crystal; space group; method; volume [Å³/atom]
RuLi2Br6; R-3; rev-vdW-DF2; 24